DFT results

Ti2MoPd(110) surface (Fm-3m, no. 225) (4.4 Å slab) was studied in r2SCAN+SOC, where its work function equals 4.28 eV. Within PET-MAD-S 1.6 (machine-learned potential), Fr4HgP2 (C2/m, no. 12) is found to have a volume of 45.1 Å³/atom.